## non-crystalline In–Ga–Zn oxide with [In]:[Ga]:[Zn] = 1:4:1, H atom (neighbours Ga at 1.54 Å (which has 3 O); nearest O at 2.31 and 2.63 Å) at an O vacancy holding one H (charge -1; as H on metal; the missing O was bonded to 1 In and 2 Ga; nearest metals Ga at 1.5 Å, In at 1.6 Å, Ga at 2.3 Å, Ga at 3.3 Å and Zn at 3.6 Å)
r2SCAN meta-GGA results
remark: such values missed their lab check, which had only other elements; a learned potential made the glass; metals trap two of the electrons, and in HSE06 such forms are almost never as stable as charge +1
²H C_Q: 0.079 MHz
quadrupole asymmetry parameter η: 0.09

## a-In-Ga-O (cation ratio In:Ga = 2:1), H atom (of a hydroxyl; nearest O at 1.012 and 1.59 Å; its O has In at 2.20 Å (which has 5 O), In at 2.23 Å (6 O), In at 2.25 Å (6 O)) at an O vacancy holding two H (charge +2; as one H on metal and a hydroxyl; the missing O was bonded to 4 In; nearest metals In at 2.1 Å, In at 2.2 Å, In at 2.3 Å, In at 2.6 Å and In at 3.6 Å)
LAK on r²SCAN geometries results
remark: such values missed their lab check, which had only other elements; a learned potential made the glass
²H C_Q: 0.164 MHz
quadrupole asymmetry parameter η: 0.10

## a-In-Ga-O (cation ratio In:Ga = 3:1), H atom (of a hydroxyl; nearest O at 0.994 and 1.68 Å; its O has Ga at 1.91 Å (which has 4 O), In at 2.22 Å (6 O), In at 2.27 Å (6 O)) at interstitial H (charge +1; as a hydroxyl; nearest metals Ga at 2.3 Å, In at 2.6 Å, In at 2.8 Å, In at 3.0 Å and In at 3.0 Å)
r2SCAN meta-GGA results
remark: such values missed their lab check, which had only other elements; a learned potential made the glass
²H C_Q: 0.211 MHz
quadrupole asymmetry parameter η: 0.07

## amorphous In-Ga-Zn oxide (In:Ga:Zn = 1:1:2), H atom (neighbours In at 1.72 Å (which has 4 O); nearest O at 2.57 and 2.69 Å; H at 2.10 Å) at an O vacancy holding two H (charge +2; as one H on metal and a hydroxyl; the missing O was bonded to 2 In and 2 Zn; nearest metals In at 2.0 Å, Zn at 2.5 Å, In at 2.8 Å, Zn at 3.1 Å and Zn at 3.5 Å)
HSE06 on r²SCAN geometries results
remark: such values missed their lab check, which had only other elements; a learned potential made the glass
²H C_Q: 0.066 MHz
quadrupole asymmetry parameter η: 0.02

## a-InGaZnO4 obtained at a quenching rate of 3 K ps⁻¹, H atom (neighbours Zn at 1.73 Å (which has 3 O), Ga at 1.78 Å (4 O); nearest O at 2.46 and 2.49 Å) at interstitial H (charge -1; as H on metal; nearest metals Zn at 1.7 Å, Ga at 1.8 Å, Ga at 3.0 Å, Zn at 3.3 Å and Ga at 3.3 Å)
HSE06 on r²SCAN geometries results
remark: such values missed their lab check, which had only other elements; a learned potential made the glass; usually not the lowest form at this charge; includes a lasting rearrangement of the glass
²H C_Q: 0.065 MHz
quadrupole asymmetry parameter η: 0.21

## amorphous In-Ga-Zn oxide (In:Ga:Zn = 10:1:1), H atom (neighbours In at 1.85 Å (which has 3 O), In at 1.95 Å (4 O); nearest O at 2.51 and 2.51 Å) at an O vacancy holding two H (charge 0; as two H on metals; the missing O was bonded to 3 In; nearest metals In at 1.7 Å, In at 2.3 Å, In at 2.3 Å, In at 3.1 Å and In at 3.6 Å)
LAK on r²SCAN geometries results
remark: such values missed their lab check, which had only other elements; a learned potential made the glass
²H C_Q: 0.050 MHz
quadrupole asymmetry parameter η: 0.23

## non-crystalline In–Ga–Zn oxide with [In]:[Ga]:[Zn] = 1:2:1, H atom (of a hydroxyl; nearest O at 0.978 and 1.95 Å; its O has Zn at 2.02 Å (which has 5 O), Zn at 2.19 Å (4 O), In at 2.21 Å (5 O)) at interstitial H (charge +1; as a hydroxyl; nearest metals Zn at 2.3 Å, Ga at 2.5 Å, In at 2.7 Å, Zn at 2.8 Å and Ga at 3.0 Å)
LAK on r²SCAN geometries results
remark: such values missed their lab check, which had only other elements; a learned potential made the glass; includes a lasting rearrangement of the glass
²H C_Q: 0.251 MHz
quadrupole asymmetry parameter η: 0.05

## non-crystalline In–Ga–Zn oxide with [In]:[Ga]:[Zn] = 1:3:2, H atom (of a hydroxyl; nearest O at 0.991 and 1.69 Å; its O has Ga at 1.90 Å (which has 4 O), Ga at 1.96 Å (4 O)) at interstitial H (charge -1; as a hydroxyl; nearest metals Ga at 2.4 Å, Ga at 2.5 Å, Ga at 2.5 Å, Ga at 2.7 Å and In at 3.3 Å)
HSE06 on r²SCAN geometries results
remark: such values missed their lab check, which had only other elements; a learned potential made the glass; it may ionize in a larger cell; metals trap two of the electrons, and in HSE06 such forms are almost never as stable as charge +1
²H C_Q: 0.213 MHz
quadrupole asymmetry parameter η: 0.10

## non-crystalline In–Ga–Zn oxide with [In]:[Ga]:[Zn] = 2:1:1, H atom (of a hydroxyl; nearest O at 0.986 and 1.89 Å; its O has In at 2.17 Å (which has 5 O), In at 2.29 Å (6 O), In at 2.37 Å (6 O)) at interstitial H (charge +1; as a hydroxyl; nearest metals In at 2.5 Å, Ga at 2.7 Å, In at 2.7 Å, In at 2.8 Å and In at 3.1 Å)
r2SCAN meta-GGA results
remark: such values missed their lab check, which had only other elements; a learned potential made the glass
²H C_Q: 0.232 MHz
quadrupole asymmetry parameter η: 0.06

## a-In-Ga-O (cation ratio In:Ga = 1:5), H atom (neighbours Ga at 1.57 Å (which has 4 O); nearest O at 2.74 and 2.82 Å) at an O vacancy holding one H (charge -1; as H on metal; the missing O was bonded to 1 In and 2 Ga; nearest metals Ga at 1.9 Å, In at 2.0 Å, Ga at 2.4 Å, Ga at 3.4 Å and Ga at 3.6 Å)
HSE06 on r²SCAN geometries results
remark: such values missed their lab check, which had only other elements; a learned potential made the glass; metals trap two of the electrons, and in HSE06 such forms are almost never as stable as charge +1
²H C_Q: 0.072 MHz
quadrupole asymmetry parameter η: 0.06

## a-In-Zn-O (cation ratio In:Zn = 2:1), H atom (neighbours Zn at 1.62 Å (which has 3 O), In at 2.13 Å (5 O), In at 2.23 Å (5 O); nearest O at 2.49 and 2.62 Å) at an O vacancy holding one H (charge +1; as H on metal; the missing O was bonded to 3 In and 1 Zn; nearest metals Zn at 1.8 Å, In at 2.1 Å, In at 2.3 Å, In at 2.6 Å and In at 3.4 Å)
HSE06 on r²SCAN geometries results
remark: such values missed their lab check, which had only other elements; a learned potential made the glass
²H C_Q: 0.059 MHz
quadrupole asymmetry parameter η: 0.47

## non-crystalline In–Ga–Zn oxide with [In]:[Ga]:[Zn] = 2:1:2, H atom (of a hydroxyl; nearest O at 0.979 and 1.97 Å; its O has Zn at 1.93 Å (which has 4 O), Zn at 2.07 Å (4 O), In at 2.43 Å (5 O)) at interstitial H (charge +1; as a hydroxyl; nearest metals Zn at 2.4 Å, Zn at 2.5 Å, In at 2.8 Å, Ga at 3.0 Å and In at 3.1 Å)
HSE06 on r²SCAN geometries results
remark: such values missed their lab check, which had only other elements; a learned potential made the glass
²H C_Q: 0.257 MHz
quadrupole asymmetry parameter η: 0.07

## amorphous In-Ga-Zn oxide (In:Ga:Zn = 1:3:6), H atom (of a hydroxyl; nearest O at 1.005 and 1.65 Å; its O has Ga at 1.86 Å (which has 4 O), Zn at 1.91 Å (4 O)) at interstitial H (charge +1; as a hydroxyl; nearest metals Zn at 2.4 Å, Ga at 2.5 Å, Zn at 2.6 Å, Zn at 2.8 Å and Zn at 2.9 Å)
LAK on r²SCAN geometries results
remark: such values missed their lab check, which had only other elements; a learned potential made the glass
²H C_Q: 0.179 MHz
quadrupole asymmetry parameter η: 0.11

## a-In-Ga-O (cation ratio In:Ga = 1:1), H atom (of a hydroxyl; nearest O at 1.002 and 1.55 Å; its O has Ga at 1.88 Å (which has 4 O), Ga at 1.96 Å (6 O)) at interstitial H (charge -1; as a hydroxyl; nearest metals Ga at 2.4 Å, Ga at 2.4 Å, Ga at 2.6 Å, In at 2.9 Å and In at 3.1 Å)
HSE06 on r²SCAN geometries results
remark: such values missed their lab check, which had only other elements; a learned potential made the glass; it may ionize in a larger cell; metals trap two of the electrons, and in HSE06 such forms are almost never as stable as charge +1; includes a lasting rearrangement of the glass
²H C_Q: 0.177 MHz
quadrupole asymmetry parameter η: 0.11

## amorphous Ga-Zn oxide (Ga:Zn = 1:2), H atom (of a hydroxyl; nearest O at 1.003 and 1.70 Å; its O has Ga at 1.88 Å (which has 4 O), Zn at 1.98 Å (4 O), Zn at 2.24 Å (5 O)) at interstitial H (charge +1; as a hydroxyl; nearest metals Ga at 2.4 Å, Zn at 2.5 Å, Zn at 2.5 Å, Zn at 2.6 Å and Zn at 2.8 Å)
HSE06 on r²SCAN geometries results
remark: such values missed their lab check, which had only other elements; a learned potential made the glass; includes a lasting rearrangement of the glass
²H C_Q: 0.187 MHz
quadrupole asymmetry parameter η: 0.07

## non-crystalline In–Ga–Zn oxide with [In]:[Ga]:[Zn] = 2:2:1, H atom (neighbours In at 1.75 Å (which has 4 O); nearest O at 2.45 and 2.70 Å) at interstitial H (charge -1; as H on metal; nearest metals In at 1.7 Å, Ga at 2.5 Å, Ga at 2.6 Å, Zn at 3.2 Å and Ga at 3.3 Å)
r2SCAN meta-GGA results
remark: such values missed their lab check, which had only other elements; a learned potential made the glass; usually not the lowest form at this charge; includes a lasting rearrangement of the glass
²H C_Q: 0.061 MHz
quadrupole asymmetry parameter η: 0.10